Computed values

transition-state theory on r2SCAN+rVV10 run on TiN(100) (clean surface), reaction Ru(EtCp)(NC4H4) → C11H12NRu* + H* (by C-H scission, with the H going to the surface's N; Ru(EtCp)(NC4H4) = (ethylcyclopentadienyl)(pyrrolyl)ruthenium), 1.16 nm² slab cell, gas phase at 10 Pa (remark: this method missed its lab check on sticking probabilities; a lower, reacted state exists; crowded by its periodic images; the product can fall back, so it assumes a further step that takes 1 s; with estimated vibrations) finished: log10 of the net turnover frequency in s⁻¹ at 150 °C, neglecting competing reactions = -7.7, log10 of the net turnover frequency in s⁻¹ at 250 °C, neglecting competing reactions = -6.3, log10 of the net turnover frequency in s⁻¹ at 350 °C, neglecting competing reactions = -6.8, log10 of the net turnover frequency in s⁻¹ at 450 °C, neglecting competing reactions = -7.7